Calculated properties

formula  symmetry  method  isotropic shear modulus μ (Hill approximation) [GPa]  modulus of elasticity (Hill average) [GPa]  elastic modulus C11 [GPa]  elastic modulus C12 [GPa]  elastic modulus C13 [GPa]  elastic modulus C33 [GPa]
BaIrPdO6  P312  MACE-MPA-0 (machine-learned potential)  27.41  74.23  142.7  80.94  55.94  107.9